Simulation summary

gaseous Mo(NtBu), name: (tert-butylimido)molybdenum / B2GP-PLYP-D3(BJ)//ωB97X-D3(BJ) (remark: not checked against measurements; spin-contaminated) / vertical photodetachment energy of the anion: 0.89 eV
gaseous Zr(NH2), name: amidozirconium / CCSD(T)//ωB97X-D3(BJ) (remark: not checked against measurements; not a one-electron transition, so may not be a spectrum's first strong band) / vertical photodetachment energy of the anion: 0.52 eV